{"compound": "organosilicate glass (SiCOH) with two methyl groups to three Si (modelled as Si27C18O45H54)", "system": "reaction Si-CH3 + NH3 → Si-NH2 + CH4 of one molecule with one Si-CH3 bond, at one 1.84 Å bond picked as typical, with the attacked Si bonded to 3 O and 1 C, and the leaving C to 3 H and 1 Si at angles of 109°, 111° and 113° to the bond", "method": "r²SCAN+rVV10", "remark": "not checked against measurements; the glass is a bond-switching model", "energy of the molecule beside the bond before it reacts (relative to the free gas and the empty glass) [eV]": -0.32}